Calculated properties

H/Si(110), band of the Ge-H stretch of GeH bonded to three Si (one mode per cell) at the reacting site before the step H* + H* → H2(g) (at two bonded surface atoms (Si-H and Ge-H)), 1.3 nm² cell by GGA-PBEsol => average bond length for the stretching mode 1.548 Å
Q³ α-cristobalite SiO$_{2}$(101) surface (4.9 SiOH nm⁻²), band of the O-H stretch of weakly hydrogen-bonded OH bonded to Si (2 modes per cell) at the reacting site before the step O-H* + HfCl4 → O-HfCl3* + HCl, 1.6 nm² cell by GGA-PBEsol => average bond length for the stretching mode 0.985 Å
NH$_{2}$/NH-terminated β-Si$_{3}$N$_{4}$(10$\bar{1}$0) (4.5 NH$_{2}$ nm⁻², 4.5 NH nm⁻²), band of the symmetric N-H stretch of hydrogen-bonded NH2 bonded to Si (6 modes per cell), 1.3 nm² cell by r2SCAN+rVV10 => average bond length for the stretching mode 1.017 Å, interatomic force constant along the bond axis, from the Cartesian Hessian 39.5 eV/Å², hydrogen-to-nitrogen distance in the hydrogen bond 2.13 Å
hydroxylated monoclinic HfO2(-111), with 2.3 terminal OH and 2.3 bridging OH per nm², band of the antisymmetric Hf-O stretch of O bonded to three Hf (mixed with the skeletal bend at Hf bonded to Cl and six O; one mode per cell) at the reacting site before the step O-HfCl3* + H2O → O-HfCl2(OH)* + HCl (earlier: HfCl4 binds at O-H and loses Cl as HCl), 1.3 nm² cell by GGA-PBEsol => average bond length for the stretching mode 2.021 Å